r²SCAN predicts that InRuO4 (P2/c) has a shear modulus G of 75 GPa and a Young's modulus (Y) of 199 GPa. r²SCAN predicts that Mn3FeGe2 (Ibam) has a shear modulus G of 30 GPa and a Young's modulus (Y) of 81 GPa. r²SCAN gives GdCu3Al2 (Cmmm) a shear modulus G of 65 GPa and a Young's modulus (Y) of 164 GPa. r²SCAN predicts that ScZr3N4 (Pm-3m) has a shear modulus G of 172 GPa and a Young's modulus (Y) of 420 GPa.